First-principles data

Within DFT-HSE06, GeSi2 (space group I4_1/amd, #141) is found to have a theoretical band gap E_g of 1.07 eV.
Within DFT-r2SCAN, RaBaSe2 (space group R-3m, #166) is found to have a volume of 38.4 A^3/atom.
SrPtPdZn (space group R3m, #160) was studied in DFT-PBEsol, where its volume equals 21.3 A^3/atom.
InLaTe2 (space group R3m, #160) was studied in DFT-HSE06, where its theoretical smallest direct gap equals 2.009 eV and its directional harmonic mean hole mass ⟨1/m_h*⟩⁻¹ equals 0.224 m0.
Within DFT-HSE06, BaMgCu2 (space group R-3m, #166) is found to have a D(E) averaged from about 0.2 eV below to about 0.2 eV above E_F of 0.497 states/eV per atom and an avg. Fermi velocity v_F of 6.298 10⁵ m/s.
Within DFT-r2SCAN, Ga3BSb4 (space group R3m, #160) is found to have a D(E) averaged from about 0.2 eV below to about 0.2 eV above E_F of 0.031 states/eV per atom.
Within PET-OMAD-S+D3(BJ) (machine-learned potential), ordered CuGa0.5Al0.5Te2 (space group I-42m, #121) is found to have a C44 of 31.60 GPa, a ν_VRH of 0.340, a polycrystalline longitudinal sound velocity of 3.903 km s⁻¹, a polycrystalline shear wave velocity of 1.924 km s⁻¹ and a θ_D from the mean sound velocity of 217.1 K.
Within MS2, Au7Zn (space group Fm-3m, #225) is found to have a D(E) averaged from about 0.2 eV below to about 0.2 eV above E_F of 0.310 states/eV per atom.
Within DFT-PBEsol, TiV2MoN4 (space group P3m1, #156) is found to have a C33 of 819.2 GPa, a C44 of 257.0 GPa, a ν_VRH of 0.221, a polycrystalline longitudinal sound velocity of 9.701 km s⁻¹, a polycrystalline shear wave velocity of 5.807 km s⁻¹ and a θ_D from the mean sound velocity of 919.2 K.
Within PET-OMAD-S (machine-learned potential), Mg6IrAg2 (space group P-3m1) is found to have a B_0 of 59 GPa.
ZnCuO2 (space group P4/mmm, #123) was studied in r2SCAN+D3(BJ), where its ρ equals 7.157 g/cm³, its nearest-neighbor distance averaged over all atoms equals 2.100 Å, its mean Zn–neighbor distance (6 nearest neighbors) equals 2.106 Å and its mean Cu–neighbor distance (6 nearest neighbors) equals 2.106 Å.
Within r2SCAN+SOC, LiThNSe (space group R-3m, #166) is found to have a formation enthalpy of -1.91 eV/atom.